Al<sub>2</sub>NiRu(110) surface (P4/mmm), 8.4 Å thick layer / LDA (remark: doubtful: it includes the strain energy of another functional's geometry) / surface energy: 2.46 J/m2
tin nitride (Sn<sub>3</sub>N<sub>4</sub>) (I4<sub>1</sub>/amd), Al at the Sn position (4-fold site), 1 in every 12 substituted / PBE (remark: doubtful) / substitution energy: -0.98 eV
Nb<sub>3</sub>Ti<sub>2</sub>HfC<sub>5</sub>N (Cm) / PBEsol / volume: 10.8 Å³/atom
Cu3Zn2Pd (P-3m1) / WC (remark: doubtful: it includes the strain energy of another functional's geometry) / energy of mixing from CuZn and CuPd in the Pm-3m structure: -60.78 meV/atom
VNiSi (F-43m) / MACE-MPA-0 (machine-learned potential) / formation energy: -0.33 eV/atom
Sn<sub>6</sub>CuAu<sub>5</sub> (R-3) / PBE / formation energy: -0.16 eV/atom
MnCdSe<sub>2</sub> (C2/m), neutral Mn-on-Cd antisite defect, 32-atom supercell / PBE / net spin moment of the cell: 5 μB / largest spin moment on one atom: 4.614 μB
Ti2CSn MAX phase (P63/mmc), Ge substituting for Sn, under +1.6% of biaxial strain in the (0001) plane (on the ordered crystal's own axes), 1 in 8 / r²SCAN+D3(BJ)+SOC (remark: doubtful: it includes the strain energy of another functional's geometry) / substitution energy: -0.09 eV
Ag<sub>2</sub>ClBr(11-20) surface (R-3m), 4.1 Å thick layer / PBE / surface energy: 0.04 J/m2
AuCoSi<sub>2</sub> (Pmn2<sub>1</sub>) / PBE / formation energy: -0.13 eV/atom
Al<sub>2</sub>In<sub>3</sub>P<sub>2</sub>As<sub>3</sub> (Cm), neutral vacant As site (site 2 of 3), 30-atom cell, μ<sub>i</sub> = μ<sub>i</sub>(pure element) / PET-OMat-S (machine-learned potential) / formation energy: 3.43 eV
Ga<sub>2</sub>InSb<sub>3</sub> (I-4m2) / PBEsol / lowest optical phonon at the zone centre (negative if imaginary): 40.90 cm⁻¹
In3Se2S (Cm), sheet, 1 layer / PBEsol+D3 / electron affinity: 4.57 eV
ScLa<sub>3</sub> (Pm-3m) / r2SCAN / bulk modulus: 31 GPa
B1 zinc oxide, neutral native O interstitial, 32-atom supercell / PBE0@PBE / calculated widest gap near the Fermi level: 3.369 eV / calculated gap between filled and empty levels: 3.369 eV [measured: undoped ZnO (wurtzite, P63mc): band gap 3.37 eV (bulk)]
NiPtGeSi(100) surface (Pmn2<sub>1</sub>), 5.2 Å thick layer / PBE / work function: 4.63 eV
Al<sub>2</sub>GaInSb<sub>4</sub> (Cm), Te at the Sb position (next to 3 Al and 1 In), 25% Te doping / r2SCAN / lattice constant a: 14.83 Å / lattice constant b: 4.498 Å / lattice constant c: 7.706 Å / mean distance from the doped site to its 4 nearest neighbours: 2.837 Å / change in volume per atom: 3.259 %
AlRu<sub>2</sub>Nb(110) surface (P4/mmm), 8.7 Å thick layer / PBEsol / density of states within about 0.2 eV of the Fermi level: 0.521 states/eV per atom
InBNP (R3m) / PBE / shear modulus (Hill average): 73.21 GPa / Young's modulus (Hill average): 183.6 GPa / elastic constant C11: 230.4 GPa / elastic constant C12: 62.30 GPa / elastic constant C13: 55.97 GPa / elastic constant C33: 319.4 GPa
CdHgSSe (R3m), (11-20) surface, 8.5 Å film / LDA / surface energy: 0.42 J/m2
AlB2-type lutetium diboride(11-20) surface, 11.3 Å thick layer / PBEsol / work function: 3.46 eV
CoFe (Pm-3m), (110) surface, 9.9 Å film / LDA / density of states within about 0.2 eV of the Fermi level: 0.732 states/eV per atom / spin polarisation near the Fermi level: -53.27 % / largest spin moment on one atom: 2.821 μB
AlGaPSb(11-20) surface (R3m), 8.3 Å thick layer / LDA (remark: doubtful: it includes the strain energy of another functional's geometry) / surface energy: 0.66 J/m2
PZT 50/50 (Pb<sub>2</sub>ZrTiO<sub>6</sub>) (P4mm) / r2SCAN / volume: 13.7 Å³/atom